Simulation summary

compound & symmetry & case & method & mean density of states in a window of roughly ±0.2 eV centred on E$_F$ [states/eV per atom] \\
\hline
SnCuAgSe$_3$ & Cm, #8 & uniaxially strained by +1.5% along [100], zero transverse strain & DFT (LDA) & 0.099 \\